Calculated properties

Q: What does DFT (PBEsol) give for a freestanding sheet of In2Sb2TeSe5?
A: The energy of mixing from InSbTe3 and InSbSe3 as such sheets is 19.05 meV/atom.